Calculated properties

Sc2ZnIn (space group Fm-3m) / DFT (r2SCAN) / average atomic basin volume of scandium from Bader analysis: 12.9 Å3 / average atomic basin volume of zinc from Bader analysis: 24.3 Å3 / average atomic basin volume of indium from Bader analysis: 31.8 Å3
Nb3SeBr4Cl3 (space group P3m1) / r²SCAN+rVV10 / average atomic basin volume of niobium from Bader analysis: 13.7 Å3 / average atomic basin volume of selenium from Bader analysis: 27.5 Å3 / average atomic basin volume of bromine from Bader analysis: 30.8 Å3 / average atomic basin volume of chlorine from Bader analysis: 26.3 Å3
Tl2PaF7 (space group C2/c) / DFT (r2SCAN) / average atomic basin volume of thallium from Bader analysis: 28.3 Å3 / average atomic basin volume of protactinium from Bader analysis: 13.8 Å3 / average atomic basin volume of fluorine from Bader analysis: 13.7 Å3
Ba3SiF (space group C2/m) / r²SCAN+rVV10 / average atomic basin volume of barium from Bader analysis: 41.9 Å3 / average atomic basin volume of silicon from Bader analysis: 39.9 Å3 / average atomic basin volume of fluorine from Bader analysis: 17.0 Å3
AgInCr2O8·2H2O (space group P-1) / DFT (r2SCAN) / average atomic basin volume of silver from Bader analysis: 18.8 Å3 / average atomic basin volume of indium from Bader analysis: 11.3 Å3 / average atomic basin volume of chromium from Bader analysis: 7.1 Å3 / average atomic basin volume of oxygen from Bader analysis: 15.2 Å3 / average atomic basin volume of hydrogen from Bader analysis: 1.6 Å3
YPt2Zn2 (space group I4/mmm) / DFT (r2SCAN) / average atomic basin volume of yttrium from Bader analysis: 14.7 Å3 / average atomic basin volume of platinum from Bader analysis: 24.7 Å3 / average atomic basin volume of zinc from Bader analysis: 13.1 Å3
Rh2CuIn (space group Fm-3m) / DFT (r2SCAN) / average atomic basin volume of rhodium from Bader analysis: 16.7 Å3 / average atomic basin volume of copper from Bader analysis: 11.4 Å3 / average atomic basin volume of indium from Bader analysis: 13.8 Å3
dhcp Gd (space group P63/mmc) / DFT (r2SCAN) / average atomic basin volume of gadolinium from Bader analysis: 34.4 Å3
BaAgAu2Ga2 (space group P-3m1) / DFT (r2SCAN) / average atomic basin volume of barium from Bader analysis: 28.2 Å3 / average atomic basin volume of silver from Bader analysis: 17.8 Å3 / average atomic basin volume of gold from Bader analysis: 26.9 Å3 / average atomic basin volume of gallium from Bader analysis: 17.9 Å3
Sc2Pt2Zn15 (space group R-3m) / DFT (r2SCAN) / average atomic basin volume of scandium from Bader analysis: 12.6 Å3 / average atomic basin volume of platinum from Bader analysis: 21.1 Å3 / average atomic basin volume of zinc from Bader analysis: 14.5 Å3
Pt5Ag3 (space group Amm2) / DFT (r2SCAN) / average atomic basin volume of platinum from Bader analysis: 16.7 Å3 / average atomic basin volume of silver from Bader analysis: 14.5 Å3
C12H9ClN2O4 (space group P-1) / r²SCAN+rVV10 / average atomic basin volume of carbon from Bader analysis: 10.2 Å3 / average atomic basin volume of hydrogen from Bader analysis: 5.7 Å3 / average atomic basin volume of oxygen from Bader analysis: 16.7 Å3 / average atomic basin volume of nitrogen from Bader analysis: 14.5 Å3 / average atomic basin volume of chlorine from Bader analysis: 5.4 Å3
Cu4AuZn (space group P21/m) / DFT (r2SCAN) / average atomic basin volume of copper from Bader analysis: 11.7 Å3 / average atomic basin volume of gold from Bader analysis: 18.4 Å3 / average atomic basin volume of zinc from Bader analysis: 11.6 Å3
Y4Pt2O (space group P21/m) / DFT (r2SCAN) / average atomic basin volume of yttrium from Bader analysis: 17.8 Å3 / average atomic basin volume of platinum from Bader analysis: 39.5 Å3 / average atomic basin volume of oxygen from Bader analysis: 13.5 Å3
Na3Y3ZrS8 (space group R-3m) / DFT (r2SCAN) / average atomic basin volume of sodium from Bader analysis: 9.4 Å3 / average atomic basin volume of yttrium from Bader analysis: 14.3 Å3 / average atomic basin volume of zirconium from Bader analysis: 12.5 Å3 / average atomic basin volume of sulfur from Bader analysis: 33.6 Å3
Pb3Zn3V2TeO14 (space group P321) / DFT (r2SCAN) / average atomic basin volume of lead from Bader analysis: 23.5 Å3 / average atomic basin volume of zinc from Bader analysis: 10.3 Å3 / average atomic basin volume of vanadium from Bader analysis: 7.6 Å3 / average atomic basin volume of tellurium from Bader analysis: 8.4 Å3 / average atomic basin volume of oxygen from Bader analysis: 15.0 Å3
Y4Mg7Ge6 (space group C2/m) / DFT (r2SCAN) / average atomic basin volume of yttrium from Bader analysis: 17.6 Å3 / average atomic basin volume of magnesium from Bader analysis: 7.1 Å3 / average atomic basin volume of germanium from Bader analysis: 41.6 Å3
Na2AgCdCl5 (space group Cmc21) / r²SCAN+rVV10 / average atomic basin volume of sodium from Bader analysis: 9.9 Å3 / average atomic basin volume of silver from Bader analysis: 22.1 Å3 / average atomic basin volume of cadmium from Bader analysis: 15.7 Å3 / average atomic basin volume of chlorine from Bader analysis: 30.9 Å3
Ta4AlB10 (space group P6/mmm) / DFT (r2SCAN) / average atomic basin volume of tantalum from Bader analysis: 11.5 Å3 / average atomic basin volume of aluminum from Bader analysis: 4.3 Å3 / average atomic basin volume of boron from Bader analysis: 8.5 Å3
Y2WO6 (space group P212121) / DFT (r2SCAN) / average atomic basin volume of yttrium from Bader analysis: 12.4 Å3 / average atomic basin volume of tungsten from Bader analysis: 8.6 Å3 / average atomic basin volume of oxygen from Bader analysis: 13.9 Å3
Sr3AgO4 (space group P4/mmm) / DFT (r2SCAN) / average atomic basin volume of silver from Bader analysis: 17.6 Å3 / average atomic basin volume of strontium from Bader analysis: 16.5 Å3 / average atomic basin volume of oxygen from Bader analysis: 15.5 Å3
YZrRh2 (space group P4/mmm) / DFT (r2SCAN) / average atomic basin volume of yttrium from Bader analysis: 14.9 Å3 / average atomic basin volume of zirconium from Bader analysis: 13.2 Å3 / average atomic basin volume of rhodium from Bader analysis: 23.8 Å3
CuFeCm2O6 (space group P21/c) / r²SCAN+U / average atomic basin volume of copper from Bader analysis: 7.7 Å3 / average atomic basin volume of iron from Bader analysis: 7.0 Å3 / Bader basin volume averaged over Cm sites: 16.1 Å3 / average atomic basin volume of oxygen from Bader analysis: 11.4 Å3
C4H7LiO6 (space group P21/c) / r²SCAN+rVV10 / average atomic basin volume of lithium from Bader analysis: 3.2 Å3 / average atomic basin volume of hydrogen from Bader analysis: 2.9 Å3 / average atomic basin volume of carbon from Bader analysis: 7.7 Å3 / average atomic basin volume of oxygen from Bader analysis: 16.9 Å3